DFT results

hafnium dioxide [Pca2₁, No. 29], V_O, 4-fold Hf-coordinated O site, mean distance 2.18 Å, total magnetic moment 0 μB for q = +2 and 1 μB for q = +1, metastable configuration for q = +1
functional: HSE
(2+/1+) level relative to the valence band maximum: 3.76 eV
(2+/1+) level's depth below the conduction band minimum: 2.33 eV